DFT results

Formula, Case, Theory, Remark, Result
NHN* → N2* + H* on Ir(111), -, RPBE//rev-vdW-DF2, not checked against measurements, reaction energy (each species adsorbed separately) -1.17 eV
Langmuir–Hinshelwood step Si2H6* + F* → SiH3SiH2* + HF* on the Si-terminated (10-11) plane of hexagonal-phase MoSi2, -, r2SCAN+rVV10//rev-vdW-DF2, not checked against measurements; a bond is so stretched that an adsorbate may be little more than its pieces, reaction energy (each species adsorbed separately) 0.21 eV
surface reaction SiHN(C(CH3)(NCH3))(CH3)(ads) → SiN(C(CH3)(NCH3))(CH3)(ads) + H(ads) on IrSi(011) with Si termination (lattice parameters b < a < c), -, rev-vdW-DF2, not checked against measurements, reaction energy (each species adsorbed separately) -0.03 eV
W(110) with 3.5×10¹⁴ F/cm² on its terrace, "etch step *WO + *F → WOF(g) (the W is an adatom, and takes F from the terrace), 1.13 nm² surface cell", rev-vdW-DF2//r2SCAN+rVV10, not checked against measurements, "reaction energy (to the adsorbed products, before desorption) -0.78 eV"